Calculated properties

When rhombohedral Rb₄SrI₆ [R3̄c] is calculated with r2SCAN+rVV10, the net magnetic moment is 0.00 μB per atom.
When the (010) surface of ZrNb2Tc [Immm] is calculated with r²SCAN, the work function is 4.38 eV.
When triclinic RuCd₈Sn₇Sb₈As₈ [P1] is calculated with r2SCAN+rVV10, the shear modulus is 22 GPa and the Young's modulus is 57 GPa.
We ran r²SCAN on trigonal Zn₂Mn₂Nb₂O₉ [P3̄c1] and found that its density is 5.60 g/cm³, its energy above competing phases is 20 meV/atom and its cohesive energy is 5.52 eV/atom.
When rhombohedral Mn₃CoSi₄ [R3] is calculated with PBEsol, the largest atomic moment is 0.49 μB, the magnetisation is 0.19 T, the size of the spin polarisation at Fermi level is 1 % and the lead of parallel spins over the best other order is 4 meV per magnetic atom.
We ran r²SCAN on a dilute Rh solute in orthorhombic TaNbW [Fmm2] and found that its heat of solution of Rh is -1.09 eV, its heat of solution of Rh at saturation is 0.37 eV and its change of volume by one atom of Rh is -4.7 Å³.
We ran r²SCAN on SmCo2Si2 [I4/mmm] and found that its volume is 14.9 Å³ per atom.
When KGdPdO3 [C2/m] is calculated with r²SCAN, the largest atomic moment is 6.85 μB, the magnetisation is 0.00 T and the lead of parallel spins over the best other order is -2 meV per magnetic atom.
When orthorhombic SrCaSi [Pnma] is calculated with r2SCAN+rVV10, the bulk modulus is 38 GPa.
When L21 Ni₂TaGa is calculated with r2SCAN+rVV10, the formation energy is -0.38 eV per atom.
We ran RPBE on the (0001) surface of Ca2Hg7 [P-3m1] (remark: relaxed again to a volume 13% larger than its try's) and found that its adsorption energy of O by RPBE is 1.25 eV, its adsorption energy of CO by RPBE is -0.07 eV and its adsorption energy of O less that of CO by RPBE is 1.32 eV.
When W2B3 [Cmcm] is calculated with r²SCAN, the volume is 9.4 Å³ per atom.